Simulation summary

| Crystal | System | Method | Remark | Δr_max (host atoms) [Å] | Elastic energy of the host crystal [eV] |
|---|---|---|---|---|---|
| interstitial P in the Mo(111) subsurface | P coverage of 1.9 atoms/nm², most favorable site 2.15 to 4.3 Å beneath the surface | rev-vdW-DF2 | run without spin, though it may be magnetic; metastable, as a structure with a displaced host atom lies over 1 eV lower | 0.85 | 3.92 |
| TS for inward diffusion of B into Si-terminated tetragonal WSi2(112) | between the most favorable on-surface site and the most favorable site in the first 2.15 Å below the surface, 1.2 B atoms/nm² | rev-vdW-DF2 | - | 1.42 | 1.43 |